{"formula": "Cl at the Σ11 (113)[1-10] symmetric tilt grain boundary of fcc Au", "case": "area per solute atom of 0.71 nm²", "xc": "RPBE", "remark": "only its sign in r2SCAN was checked against measurements", "ΔW_sep per solute atom (Rice-Wang), as-cleaved solute site, negative for embrittlement [eV]": -1.91}
{"formula": "clean AlN(10-10)", "case": "surface Al atom (bonded to 3 N, and to C of the adsorbate; 0.2 Å above the adsorbate-free surface's top heavy atom) beside reacted hexafluorobutadiene (split into 3 × F (on Al) and C4F3 (on Al and N)), adsorbed at a surface density of 1.08 × 10¹⁴ per cm²", "xc": "r2SCAN ΔSCF on r2SCAN+rVV10 geometries", "remark": "its lab check passed, but had no case like this; its calibration, in a metal, may not carry over; other products may be lower", "Al 2p3/2 core-level binding energy (CLBE, from the surface's pre-adsorption vacuum level, aligned to one measured peak) [eV]": 77.93}